Computed values

Compound  Theory  Remark  Result
Hf0.58La0.23Ta0.19O1.98 glass  r2SCAN+rVV10  a learned potential made the glass; this method failed its lab check; its conductivities tend to be low  Allen-Feldman thermal conductivity at 300 K 0.769 W/(m·K); thermal diffusivity a (T = 300 K) 0.321 mm²/s
amorphous Ta58Si19Ti16Hf7 oxide  r2SCAN+rVV10  a learned potential made the glass  optical dielectric constant 3.97; static dielectric constant 16.0
Ge0.05Te0.89Se0.06 glass  r2SCAN+rVV10  a learned potential made the glass; this method failed its lab check; its conductivities tend to be low  Allen-Feldman thermal conductivity at 300 K 0.139 W/(m·K); thermal diffusivity a (T = 300 K) 0.124 mm²/s
Si0.58Al0.36B0.06O1.79 glass  r2SCAN with HSE06's shift  a learned potential made the glass  calculated band gap energy by the Tauc method 6.541 eV; n(633 nm) 1.513